Computed values

formula & symmetry & theory & result \\
\hline
ordered Zr$_{0.75}$Ti$_{0.25}$SnO$_3$ & No. 6 & r²SCAN & density ρ 5.78 g/cm^3; energy relative to competing phases 141 meV atom⁻¹; E$_{coh}$ 6.05 eV atom⁻¹ \\
AlLa$_5$Te$_4$ & No. 87 & r2SCAN+rVV10 & total magnetic moment per atom 0.00 μ_B/atom \\
Sc3P2Te & P63/mmc & r²SCAN & enthalpy of formation -1.66 eV atom⁻¹ \\
Ag$_4$Ir$_3$NiO$_{32}$S$_8$ & No. 2 & r2SCANh & density ρ 5.07 g/cm^3; energy relative to competing phases 0 meV atom⁻¹ \\